{"formula": "Sn₃S₄Se₂", "case": "two-dimensional crystal, +1.5% uniaxial strain in its plane, at right angles to a shortest lattice vector", "xc": "GLLB-SC", "orientationally averaged effective hole mass (harmonic average) [m_0]": 0.429}
{"formula": "Hf₂GeSiO₈", "sg": "Cmm2", "case": "+1.8% shear strain between [001] and [100]", "xc": "GLLB-SC", "calculated bandgap [eV]": 5.34}
{"formula": "IrIn", "sg": "Pm-3m", "case": "+3% biaxial strain in the (001) plane, other dimensions held", "xc": "r2SCAN", "N(E) within ~0.2 eV of E_F [states/eV per atom]": 0.569, "average electron speed at the Fermi level [10⁵ m/s]": 3.406}
{"formula": "Sb₄Se₃Te₃", "sg": "P2/m", "xc": "PET-OMAD-S+D3(BJ) (machine-learned potential)", "remark": "without LO-TO splitting", "maximum zone-center phonon frequency (no LO-TO splitting) [1/cm]": 183}
{"formula": "CdGe2Cl6", "sg": "P-3m1", "xc": "LDA", "V/N [Å³/atom]": 23.5}
{"formula": "Co6GaAl", "sg": "P4/mmm", "case": "at 1.5 GPa", "xc": "PW91", "magnetic moment [μB/atom]": 0.96}
{"formula": "MgCdSTe", "sg": "P3m1", "case": "+3% biaxial strain in the (0001) plane", "xc": "PBE+D3(BJ)", "E(ε) − E(0) [meV/atom]": 11.10, "average of the two in-plane principal stresses (tension taken as positive) [GPa]": 1.981}
{"formula": "AuCuV₂Se₄", "sg": "P-6m2", "xc": "PBE", "N(E) within ~0.2 eV of E_F [states/eV per atom]": 0.511}
{"formula": "KLaTi₂O₆", "sg": "Amm2", "xc": "MACE-MPA-0+D3(BJ) (machine-learned potential)", "remark": "doubtful", "min. optical phonon freq. at Γ (imag. as negative) [1/cm]": 51.64}
{"formula": "ReTe₂", "sg": "Pa-3", "xc": "LDA", "remark": "doubtful", "N(E) within ~0.4 eV of E_F [states/eV per atom]": 1.026}
{"formula": "InGaAl₂O₆", "sg": "R3", "case": "R3 order with 88% unlike pairs", "xc": "r2SCAN", "configurational energy relative to the ordered R3 structure containing 25% unlike pairs [meV/atom]": 13.84}
{"formula": "zinc-blende SiC", "xc": "PET-OMat-S (machine-learned potential)", "ΔE relative to P3m1 [meV/atom]": -453.4}
{"formula": "rutile TiO₂", "case": "+0.5% biaxial strain in the (001) plane", "xc": "PBEsol", "E(ε) − E(0) [meV/atom]": 0.554, "average of the two in-plane principal stresses (tension taken as positive) [GPa]": 1.812}
{"formula": "Fe₃Au₃O₈", "sg": "R32", "xc": "TPSS", "calculated bandgap [eV]": 0.00}
{"formula": "SnSi₃C₄", "sg": "Amm2", "xc": "PBE", "a [Å]": 3.218, "lattice parameter b [Å]": 6.456, "c [Å]": 9.134, "calculated density [g/cc]": 4.393, "average nearest-neighbor distance ⟨d_NN⟩ [Å]": 1.925, "minimum first-shell distance around Si [Å]": 1.855}
{"formula": "antifluorite Na₂Se", "case": "+1% biaxial strain in the (110) plane", "xc": "GW (G₀W₀@PBE)", "calculated bandgap [eV]": 3.46}